Computed values

β-Si3N4, defect pair of C substituting for Si and C substituting for Si (C(Si)–C(Si)), net spin 0 μB at charge -2 and 1 μB at charge -3, in a metastable form at charge -2 by HISS (remark: it has rearranged away from the named sites; one charge is never the lowest (negative U); such values missed their lab check) => reorganization energy in charge state -2, from the optimized geometry of charge state -3 1.58 eV, reorganization energy in charge state -3, from the optimized geometry of charge state -2 2.36 eV
α-Al2O3 (space group R-3c), interstitial Ni, net spin 1 μB at charge +1 and 0 μB at charge 0 by HSE06 hybrid DFT (remark: such values missed their lab check) => reorganization energy in charge state +1, from the optimized geometry of charge state 0 2.32 eV, reorganization energy in charge state 0, from the optimized geometry of charge state +1 2.04 eV
c-Si, defect pair of the Na interstitial and substitutional Au (Na(i)–Au(Si)), net spin 0 μB at charge 0 and 1 μB at charge -1, in a metastable form at charge 0 by DD-r2SCAN (remark: the spin is unsure; a lower electronic state was found; such values missed their lab check) => reorganization energy in charge state 0, from the optimized geometry of charge state -1 0.19 eV, Huang–Rhys factor for lattice relaxation after the charge-state change -1 → 0, evaluated in charge state 0 11, ħΩ (charge 0, 0/-1 configuration coordinate) 17 meV, reorganization energy in charge state -1, from the optimized geometry of charge state 0 0.11 eV, Huang–Rhys factor for lattice relaxation after the charge-state change 0 → -1, evaluated in charge state -1 7.9, ħΩ (charge -1, 0/-1 configuration coordinate) 14 meV
wurtzite GaN (space group P63mc), O on N's site next to a vacancy of N, net spin 0 μB at charge +2 and 1 μB at charge +1, in a metastable form at charge +2 by DD-r2SCAN (remark: the pair isn't bound at some charges; such values missed their lab check) => reorganization energy in charge state +2, from the optimized geometry of charge state +1 0.80 eV, Huang–Rhys factor for lattice relaxation after the charge-state change +1 → +2, evaluated in charge state +2 27, ħΩ (charge +2, +2/+1 configuration coordinate) 26 meV, reorganization energy in charge state +1, from the optimized geometry of charge state +2 0.75 eV, Huang–Rhys factor for lattice relaxation after the charge-state change +2 → +1, evaluated in charge state +1 24, ħΩ (charge +1, +2/+1 configuration coordinate) 26 meV
wurtzite AlN (space group P6_3mc, hexagonal), W substituting for Al (W(Al)), net spin 2 μB at charge +1 and 3 μB at charge 0 by HSE06 hybrid DFT (remark: the spin is unsure; such values missed their lab check) => reorganization energy in charge state +1, from the optimized geometry of charge state 0 1.16 eV, Huang–Rhys factor for lattice relaxation after the charge-state change 0 → +1, evaluated in charge state +1 43, ħΩ (charge +1, +1/0 configuration coordinate) 24 meV, reorganization energy in charge state 0, from the optimized geometry of charge state +1 0.78 eV, Huang–Rhys factor for lattice relaxation after the charge-state change +1 → 0, evaluated in charge state 0 30, ħΩ (charge 0, +1/0 configuration coordinate) 21 meV
4H-SiC (space group P6_3mc, hexagonal), defect pair of a Si vacancy and B substituting for C (V(Si)–B(C)), on the hexagonal site of Si and the quasi-cubic site of C, net spin 1 μB at charge +2 and 0 μB at charge +1, in a metastable form at charge +1 by r2SCAN meta-GGA (remark: it has rearranged away from the named sites; a lower state was found; one charge is never the lowest (negative U); the same atoms are lower as another defect; such values missed their lab check) => reorganization energy in charge state +2, from the optimized geometry of charge state +1 0.27 eV, Huang–Rhys factor for lattice relaxation after the charge-state change +1 → +2, evaluated in charge state +2 4.4, ħΩ (charge +2, +2/+1 configuration coordinate) 49 meV, reorganization energy in charge state +1, from the optimized geometry of charge state +2 0.29 eV, Huang–Rhys factor for lattice relaxation after the charge-state change +2 → +1, evaluated in charge state +1 4.6, ħΩ (charge +1, +2/+1 configuration coordinate) 52 meV
monoclinic ZrO2 (space group P2_1/c, monoclinic), C substituting for O (C(O)), on the O site with 3 Zr neighbours at a mean 2.09 Å, net spin 1 μB at charge +5 and 0 μB at charge +4, in a metastable form at charge +5 by HSE06 hybrid DFT (remark: it has rearranged away from the named sites; one charge is never the lowest (negative U); such values missed their lab check) => reorganization energy in charge state +5, from the optimized geometry of charge state +4 2.01 eV, reorganization energy in charge state +4, from the optimized geometry of charge state +5 1.75 eV
alpha-quartz SiO2, defect pair of a native O interstitial and Zr substituting for Si (O(i)–Zr(Si)), net spin 1 μB at charge -1 and 0 μB at charge -2, in a metastable form at charge -1 by HSE06 hybrid DFT (remark: such values missed their lab check) => reorganization energy in charge state -1, from the optimized geometry of charge state -2 1.72 eV, Huang–Rhys factor for lattice relaxation after the charge-state change -2 → -1, evaluated in charge state -1 48, ħΩ (charge -1, -1/-2 configuration coordinate) 31 meV, reorganization energy in charge state -2, from the optimized geometry of charge state -1 2.08 eV, Huang–Rhys factor for lattice relaxation after the charge-state change -1 → -2, evaluated in charge state -2 51, ħΩ (charge -2, -1/-2 configuration coordinate) 36 meV
zinc-blende CdTe, Os substituting for Cd (Os(Cd)), net spin 2 μB at charge 0 and 3 μB at charge -1 by HISS (remark: the spin is unsure; a lower electronic state was found; such values missed their lab check) => reorganization energy in charge state 0, from the optimized geometry of charge state -1 0.22 eV, Huang–Rhys factor for lattice relaxation after the charge-state change -1 → 0, evaluated in charge state 0 22, ħΩ (charge 0, 0/-1 configuration coordinate) 9 meV, reorganization energy in charge state -1, from the optimized geometry of charge state 0 0.23 eV, Huang–Rhys factor for lattice relaxation after the charge-state change 0 → -1, evaluated in charge state -1 23, ħΩ (charge -1, 0/-1 configuration coordinate) 9 meV
tetragonal rutile SnO2, Os substituting for Sn (Os(Sn)), net spin 1 μB at charge +3 and 0 μB at charge +2 by DD-r2SCAN (remark: a lower electronic state was found; such values missed their lab check) => reorganization energy in charge state +3, from the optimized geometry of charge state +2 0.77 eV, Huang–Rhys factor for lattice relaxation after the charge-state change +2 → +3, evaluated in charge state +3 20, ħΩ (charge +3, +3/+2 configuration coordinate) 30 meV, reorganization energy in charge state +2, from the optimized geometry of charge state +3 0.81 eV, Huang–Rhys factor for lattice relaxation after the charge-state change +3 → +2, evaluated in charge state +2 20, ħΩ (charge +2, +3/+2 configuration coordinate) 32 meV
sinoite (Si2N2O), O on the N site (O(N)), net spin 0 μB at charge -1 and 1 μB at charge -2, in a metastable form at charge -2 by HISS (remark: one charge is never the lowest (negative U); such values missed their lab check) => reorganization energy in charge state -1, from the optimized geometry of charge state -2 1.93 eV, Huang–Rhys factor for lattice relaxation after the charge-state change -2 → -1, evaluated in charge state -1 50, ħΩ (charge -1, -1/-2 configuration coordinate) 35 meV, ħΩ (charge -2, -1/-2 configuration coordinate) 31 meV, FWHM at 0 K of the luminescence from hole capture by a centre of charge -2 0.68 eV
ZrHfO4 (space group Pc, monoclinic), Ti substituting for Hf (Ti(Hf)), net spin 1 μB at charge +1 and 0 μB at charge 0 by HSE06 hybrid DFT (remark: the same atoms are lower as another defect; from an extrapolated curve; such values missed their lab check) => reorganization energy in charge state +1, from the optimized geometry of charge state 0 1.09 eV, Huang–Rhys factor for lattice relaxation after the charge-state change 0 → +1, evaluated in charge state +1 30
MgO (space group Fm-3m), Pt on Mg's site, net spin 1 μB at charge -1 and 0 μB at charge -2 by r2SCAN meta-GGA (remark: such values missed their lab check) => reorganization energy in charge state -1, from the optimized geometry of charge state -2 2.26 eV, reorganization energy in charge state -2, from the optimized geometry of charge state -1 1.95 eV
ZnGaInO4 (space group P2/m, monoclinic), defect pair of a Ga vacancy and Al substituting for Zn (V(Ga)–Al(Zn)), with its cations ordered, net spin 1 μB at charge -1 and 0 μB at charge -2 by DD-r2SCAN (remark: one charge is never the lowest (negative U); the same atoms are lower as another defect; such values missed their lab check) => reorganization energy in charge state -1, from the optimized geometry of charge state -2 1.17 eV, Huang–Rhys factor for lattice relaxation after the charge-state change -2 → -1, evaluated in charge state -1 40, ħΩ (charge -1, -1/-2 configuration coordinate) 25 meV, reorganization energy in charge state -2, from the optimized geometry of charge state -1 1.38 eV, Huang–Rhys factor for lattice relaxation after the charge-state change -1 → -2, evaluated in charge state -2 37, ħΩ (charge -2, -1/-2 configuration coordinate) 34 meV
rutile TiO2 (space group P42/mnm), Hg on Ti's site, net spin 0 μB at charge 0 and 1 μB at charge -1, in a metastable form at charge 0 by HSE06 hybrid DFT (remark: one charge is never the lowest (negative U); depends on the cell's size; such values missed their lab check) => reorganization energy in charge state 0, from the optimized geometry of charge state -1 0.90 eV, Huang–Rhys factor for lattice relaxation after the charge-state change -1 → 0, evaluated in charge state 0 17, ħΩ (charge 0, 0/-1 configuration coordinate) 46 meV, reorganization energy in charge state -1, from the optimized geometry of charge state 0 1.06 eV, Huang–Rhys factor for lattice relaxation after the charge-state change 0 → -1, evaluated in charge state -1 20, ħΩ (charge -1, 0/-1 configuration coordinate) 45 meV
cubic Y2O3 (space group Ia-3, cubic), vanadium substituting for Y, on the Y site with 6 O neighbours at a mean 2.28 Å, net spin 0 μB at charge +2 and 1 μB at charge +1 by r2SCAN meta-GGA (remark: such values missed their lab check) => reorganization energy in charge state +2, from the optimized geometry of charge state +1 1.06 eV, Huang–Rhys factor for lattice relaxation after the charge-state change +1 → +2, evaluated in charge state +2 26, ħΩ (charge +2, +2/+1 configuration coordinate) 34 meV, reorganization energy in charge state +1, from the optimized geometry of charge state +2 1.22 eV, Huang–Rhys factor for lattice relaxation after the charge-state change +2 → +1, evaluated in charge state +1 35, ħΩ (charge +1, +2/+1 configuration coordinate) 30 meV